First-principles data

## ZrS<sub>3</sub> [P2<sub>1</sub>/m], vanadium-for-Zr substitution, 1 in 8
HSE06+D3(BJ) results
net spin moment of the cell: 1 μB
largest spin moment on one atom: 1.271 μB

## CsCdN3O6 [R3], neutral N interstitial, 33-atom cell
DFT-LDA results
net spin moment of the cell: 1 μB
largest spin moment on one atom: 0.280 μB

## chalcopyrite-type ZnSnP<sub>2</sub>, Ni-for-Sn substitution, 1 in 10
GGA-PBEsol results
remark: doubtful
net spin moment of the cell: 0.201 μB
largest spin moment on one atom: 0.071 μB

## Cu3Nb2O8 [P-1], Ba substituting for Nb, 1 in 4
r²SCAN results
remark: not the ground state; doubtful: two programs disagree under PBEsol
net spin moment of the cell: 3 μB

## ScCrO<sub>3</sub> [Pnma], neutral Cr-site vacancy, 40-atom cell
GGA-PBEsol results
remark: not the ground state
net spin moment of the cell: 18 μB
largest spin moment on one atom: 2.283 μB

## WMoS<sub>2</sub>Se<sub>2</sub> [Pmm2], F-for-S substitution (next to 1 Mo and 2 W), 1 in 8
r2SCAN+rVV10 results
net spin moment of the cell: 1 μB
largest spin moment on one atom: 0.696 μB

## Ba<sub>2</sub>WO<sub>5</sub> [Pnma], Ag-for-W substitution, 1 in 4
r2SCAN+rVV10 results
net spin moment of the cell: 1 μB
largest spin moment on one atom: 0.350 μB

## ZnSiO<sub>3</sub> [Ibam], vanadium-for-Zn substitution, 1 in 8
GGA-PBEsol results
remark: doubtful: the moment doesn't fit the electron count, so bands are partly filled on this k-mesh
net spin moment of the cell: 2.889 μB
largest spin moment on one atom: 2.107 μB

## MnGa2Se4 [I-4], Ge substituting for Ga (site 2 of 2), 25% Ge
PBEsol+SOC results
net spin moment of the cell: 9.083 μB
largest spin moment on one atom: 4.119 μB
largest orbital moment on one atom, in size: 0.023 μB

## LaZn<sub>3</sub>N<sub>3</sub> [P6<sub>3</sub>/mmc], Cu-for-Zn substitution (4-fold site), 1 in 18
DD-r2SCANH results
remark: doubtful
net spin moment of the cell: 0.000 μB
largest spin moment on one atom: 0.075 μB

## CaCu2O2 [I41/amd], Co substituting for Cu, 25% Co
optB88-vdW results
net spin moment of the cell: 2 μB
largest spin moment on one atom: 1.786 μB

## orthorhombic CuGeO3 [Pmma], S substituting for O (3-fold site), 1 in 18
rVV10 results
remark: not the ground state; doubtful: the moment doesn't fit the electron count, so bands are partly filled on this k-mesh
net spin moment of the cell: 5.106 μB
largest spin moment on one atom: 0.626 μB

## Ca<sub>4</sub>MgS<sub>5</sub> [Immm], neutral Ca-site vacancy (site 2 of 2), 30-atom cell
GGA-PBEsol results
remark: doubtful
net spin moment of the cell: 0.162 μB
largest spin moment on one atom: 0.016 μB

## U<sub>3</sub>Pd<sub>3</sub>Sb<sub>4</sub> [I-43d], Si-for-Sb substitution, 6.25% Si
GGA-PBEsol results
net spin moment of the cell: 23 μB
largest spin moment on one atom: 1.921 μB

## hexagonal LiO, Bi-for-Li substitution (site 2 of 2), 1 in 16
r2SCAN+rVV10 results
remark: doubtful: the moment doesn't fit the electron count, so bands are partly filled on this k-mesh
net spin moment of the cell: 0.738 μB
largest spin moment on one atom: 0.407 μB

## MnHfAs<sub>2</sub>O<sub>8</sub> [I-4m2], F-for-O substitution (2-fold site), 1 in 24
r2SCAN+rVV10 results
remark: not the ground state
net spin moment of the cell: 16 μB
largest spin moment on one atom: 4.429 μB

## TeO3 [R-3c], Ga substituting for Te, 1 in 8
vdW-DF2 results
net spin moment of the cell: 3 μB
largest spin moment on one atom: 0.316 μB

## RbCdInCl<sub>6</sub> [P312], neutral Cl interstitial, 27-atom cell
r²SCAN results
net spin moment of the cell: 1 μB
largest spin moment on one atom: 0.623 μB

## Ba2LaRuO6 [P-1], Sr substituting for La, 1 in 4
r²SCAN results
remark: not the ground state
net spin moment of the cell: 11 μB
largest spin moment on one atom: 1.675 μB

## Hf<sub>2</sub>SnSSe<sub>5</sub> [P3m1], Al-for-Sn substitution, 1 in 4
rVV10 results
remark: doubtful: the moment doesn't fit the electron count, so bands are partly filled on this k-mesh
net spin moment of the cell: 0.773 μB
largest spin moment on one atom: 0.094 μB

## Mg<sub>2</sub>CuAs<sub>2</sub>O<sub>8</sub> [P-1], neutral Mg-site vacancy, 26-atom cell
GGA-PBEsol results
net spin moment of the cell: 0.000 μB
largest spin moment on one atom: 0.000 μB

## YVOSe2 [C2/m], La substituting for Y, 1 in 6
HSE results
net spin moment of the cell: 12 μB
largest spin moment on one atom: 1.933 μB

## MgFePO<sub>5</sub> [P1], neutral H at an interstitial site, 32-atom cell
r2SCAN-L results
remark: doubtful
net spin moment of the cell: 0.302 μB
largest spin moment on one atom: 3.802 μB

## La<sub>6</sub>TaO<sub>12</sub> [R-3], neutral Cu at an interstitial site, 38-atom cell
HISS results
net spin moment of the cell: 1 μB
largest spin moment on one atom: 0.669 μB